{"formula": "rhombohedral TiRu₄NiAl₂", "sg": "R3̄m", "case": "neutral vacancy on the Ru sublattice (14-fold site), 32-atom supercell", "xc": "r2SCAN", "mean outward shift of the defect site's first shell of neighbours [Å]": -0.031, "largest shift of a host atom [Å]": 0.172}
{"formula": "trigonal ZrRh₃Zn₂", "sg": "P3̄m1", "case": "neutral Zn on the Zr site, 36-atom supercell", "xc": "r2SCAN", "mean outward shift of the defect site's first shell of neighbours [Å]": -0.035, "largest shift of a host atom [Å]": 0.103}
{"formula": "monoclinic CdHg₆Te₇", "sg": "Cm", "case": "neutral vacancy on the Hg sublattice (site 6 of 6), 42-atom supercell", "xc": "r2SCAN", "mean outward shift of the defect site's first shell of neighbours [Å]": -0.244, "largest shift of a host atom [Å]": 0.276}
{"formula": "BaMg2Au2", "sg": "I4/mmm", "case": "neutral Mg vacancy, 25-atom cell", "xc": "r2SCAN", "mean outward shift of the defect site's first shell of neighbours [Å]": 0.020, "largest shift of a host atom [Å]": 0.156}
{"formula": "In5Ga2As7", "sg": "R3m", "case": "neutral In vacancy (site 2 of 5), 42-atom cell", "xc": "r2SCAN", "mean outward shift of the defect site's first shell of neighbours [Å]": -0.301, "largest shift of a host atom [Å]": 0.366}
{"formula": "tetragonal CrFeCo₂", "sg": "I4̄m2", "case": "neutral vacancy on the Co sublattice (site 2 of 2), 32-atom supercell", "xc": "PBEsol", "remark": "doubtful", "mean outward shift of the defect site's first shell of neighbours [Å]": -0.031, "largest shift of a host atom [Å]": 0.057}
{"formula": "ZnPo", "sg": "F-43m", "case": "neutral Zn vacancy, 32-atom cell", "xc": "r2SCAN", "mean outward shift of the defect site's first shell of neighbours [Å]": -0.256, "largest shift of a host atom [Å]": 0.256}
{"formula": "rhombohedral Ca₂BiTaO₆", "sg": "R3̄", "case": "neutral vacancy on the Ca sublattice, 30-atom supercell", "xc": "HSE06", "mean outward shift of the defect site's first shell of neighbours [Å]": 0.253, "largest shift of a host atom [Å]": 0.779}
{"formula": "orthorhombic InAsO₄", "sg": "Cmcm", "case": "neutral vacancy on the As sublattice, 36-atom supercell", "xc": "r2SCAN", "mean outward shift of the defect site's first shell of neighbours [Å]": -0.430, "largest shift of a host atom [Å]": 1.725}
{"formula": "trigonal Mg₃Zn₃S₄Te₂", "sg": "P3m1", "case": "neutral vacancy on the Te sublattice (next to 4 Mg), 36-atom supercell", "xc": "r2SCAN", "mean outward shift of the defect site's first shell of neighbours [Å]": -0.342, "largest shift of a host atom [Å]": 0.491}
{"formula": "cubic Ra₂VNbO₆", "sg": "Fm3̄m", "case": "neutral vacancy on the Ra sublattice, 30-atom supercell", "xc": "PBEsol", "remark": "not the ground state", "mean outward shift of the defect site's first shell of neighbours [Å]": 0.019, "largest shift of a host atom [Å]": 0.174}
{"formula": "Hf2Se3", "sg": "P-31c", "case": "neutral Hf vacancy (site 2 of 3), 40-atom cell", "xc": "r2SCAN", "mean outward shift of the defect site's first shell of neighbours [Å]": 0.012, "largest shift of a host atom [Å]": 0.096}